crystal, symmetry, case, method, remark, surface energy σ [J/m2]
(11-20)-oriented ZnK₄CSe surface, R3m, 8.3 Å slab, DFT (PBEsol), doubtful: it includes the strain energy of another functional's geometry, 0.37